We ran TM on Ca2SnO4 (space group Pbam) and found that its theoretical widest gap in the density of states around E<sub>F</sub> is 2.920 eV and its theoretical E<sub>gap</sub> (HOMO-LUMO) is 2.920 eV. As measured, it has a band gap of 5.05 eV.
We ran HSE12s on a neutral S-on-Se antisite defect in monoclinic Pb<sub>4</sub>S<sub>2</sub>SeTe (space group Pm, no. 6) (32-atom host supercell) and found that its theoretical widest gap in the density of states around E<sub>F</sub> is 0.573 eV and its theoretical E<sub>gap</sub> (HOMO-LUMO) is 0.573 eV.
We ran HSE06 hybrid DFT on a Ge-on-C substitution (site 5 of 6) in trigonal Nb<sub>3</sub>Ta<sub>2</sub>HfC<sub>6</sub> (space group P3m1, no. 156) (1 of 24 replaced) (remark: doubtful: it includes the strain energy of another functional's geometry) and found that its ΔE<sub>sub</sub> is 3.73 eV.
When tetragonal Tl<sub>2</sub>SeI<sub>4</sub> (space group I4/mmm, no. 139) is calculated with HSE12s, the theoretical widest gap in the density of states around E<sub>F</sub> is 1.943 eV and the theoretical E<sub>gap</sub> (HOMO-LUMO) is 1.943 eV.
We ran r2SCAN meta-GGA on cubic Zn<sub>2</sub>IrTi(110) (space group F-43m, no. 216) (6.5 Å thick film) and found that its ⟨d<sub>NN</sub>⟩ is 2.546 angstrom, its slab thickness between the outermost nuclei is 4.947 angstrom and its shortest interatomic distance d<sub>min</sub> is 2.485 angstrom.
We ran r2SCAN meta-GGA on rhombohedral V<sub>3</sub>PO<sub>7</sub>(11-20) (space group R3m, no. 160) (8.0 Å thick film) and found that its electron affinity (EA) is 4.17 eV.
When tetragonal PdMnNb<sub>2</sub> (space group P4/mmm, no. 123) is calculated with DFT (PBEsol), the DOS near E<sub>F</sub> (about ±0.4 eV) is 0.838 states/eV per atom.
We ran MS0 on tetragonal AlFeSr<sub>2</sub>O<sub>6</sub> (space group P4/mmm, no. 123) (remark: doubtful) and found that its DOS near E<sub>F</sub> (about ±0.4 eV) is 0.266 states/eV per atom and its electron spin polarization in an energy window around E<sub>F</sub> is -42.25 %.
When the (010) surface of TiMoAl2 (space group Imm2) (12.6 Å film) is calculated with mBEEF (remark: doubtful: it includes the strain energy of another functional's geometry), the surface energy σ is 1.92 J/m2.
We ran HSE06+D3(BJ) on an As-on-Se substitution (site 2 of 6) in trigonal Mo<sub>4</sub>SSe<sub>6</sub>Te (space group P3m1, no. 156) (1 of 24 replaced) and found that its theoretical E<sub>gap</sub> (HOMO-LUMO) is 0.000 eV.
When cubic PtCuSb (space group F-43m, no. 216) is calculated with MGGAC, the DOS near E<sub>F</sub> (about ±0.2 eV) is 0.429 states/eV per atom and the ⟨v<sub>F</sub>⟩ is 9.626 10⁵ m/s.
When a N-on-O substitution (site 1 of 6) in monoclinic CoI<sub>2</sub>O<sub>6</sub> (space group P2<sub>1</sub>, no. 4) (1 of 24 replaced) is calculated with HSE06 hybrid DFT, the theoretical E<sub>gap</sub> (HOMO-LUMO) is 2.348 eV, the total spin magnetic moment of the cell is 13 Bohr magnetons and the largest on-site spin moment is 2.883 Bohr magnetons.